{"formula": "TaNbAsP", "sg": "Pc", "case": "(010) surface, 14.3 Å film", "xc": "RPBE", "ionization potential [eV]": 4.0}
{"formula": "trigonal InGa₅N₆", "sg": "P3m1, No. 156", "case": "neutral V_N defect (site 1 of 6), 36-atom simulation cell, with respect to the elemental phases", "xc": "MACE-MPA-0 (machine-learned potential)", "defect formation energy [eV]": 3.4}
{"formula": "tetragonal MgZn₂O₃", "sg": "I4̄m2, No. 119", "case": "Y_Mg defect, 1-in-5 doping, with -2.4% equibiaxial strain parallel to (001)", "xc": "DFT (PBEsol)", "substitution energy [eV]": -0.5}
{"formula": "delafossite AgAlO₂", "sg": "R3̄m, No. 166", "case": "Sc_Al defect, sublattice concentration 1/7", "xc": "r2SCAN meta-GGA", "substitution energy [eV]": -0.6}
{"formula": "CuPt-type Ga₀.₅In₀.₅As", "case": "neutral V_Ga defect, 28-atom simulation cell, with respect to the elemental phases", "xc": "DFT (PBEsol)", "remark": "doubtful", "defect formation energy [eV]": 2.3}
{"formula": "trigonal ordered GaTe₀.₅Se₀.₅", "sg": "P3m1, No. 156", "case": "Ge_Ga defect (site 4 of 4), sublattice concentration 1/16", "xc": "PBE0", "remark": "doubtful", "net spin moment of the cell [μB]": 0.000, "largest spin moment on one atom [μB]": 0.000}
{"formula": "Hf₂CSn MAX phase", "sg": "P6₃/mmc, No. 194", "case": "neutral Hf_Sn defect, 32-atom supercell", "xc": "DFT (PBEsol)", "density of states within about 0.4 eV of the Fermi level [states/eV per atom]": 0.438}
{"formula": "monoclinic Cu₄InGa₃O₈", "sg": "P2/m, No. 10", "case": "Pd_Cu defect (site 2 of 2), 25% Pd-doped", "xc": "r2SCAN meta-GGA", "calculated gap between filled and empty levels [eV]": 0.000}
{"formula": "MgZnBrCl₃", "case": "ultrathin sheet", "xc": "HSE03", "calculated band gap [eV]": 5.4}
{"formula": "PdCo5NiAgIn4", "sg": "Pmm2", "xc": "DFT (PBE)", "volume [Å³ per atom]": 17}
{"formula": "MnZn", "sg": "Pm-3m", "case": "neutral Mn vacancy, 32-atom cell, Mn-rich", "xc": "DFT (PBEsol)", "defect formation energy [eV]": 0.5}
{"formula": "orthorhombic Ga₃Al₂AsSb₄", "sg": "Imm2, No. 44", "xc": "DFT (PBEsol)", "bulk modulus [GPa]": 55}
{"formula": "MnP-type NiSi", "sg": "Pnma", "case": "(001) surface, 11.2 Å film", "xc": "optB88-vdW", "surface energy [J/m²]": 2.1}
{"formula": "monoclinic CdHgZn₂S₄", "sg": "Cm, No. 8", "xc": "PET-MAD-S 1.6 (machine-learned potential)", "volume [Å³ per atom]": 23}
{"formula": "monoclinic Ti₂NbAl₉", "sg": "C2/m, No. 12", "case": "neutral V_Al defect (site 5 of 5), 36-atom supercell", "xc": "r2SCAN meta-GGA", "density of states within about 0.4 eV of the Fermi level [states/eV per atom]": 0.411}
{"formula": "monoclinic B₃Al₂As₅ (100) surface", "sg": "C2, No. 5", "case": "thickness t = 8.2 Å", "xc": "r2SCAN meta-GGA", "calculated band gap [eV]": 0.9}